Si [Fd-3m], Ga on Si's site at the coherent twin boundary on (111), charge 0, with its carrier, as in a heavily doped crystal; HSE06 on r2SCAN geometries (VASP) (remark: not checked against measurements; the cell has little or no gap); E_seg at the site nearest the fault plane, negative for binding -0.069 eV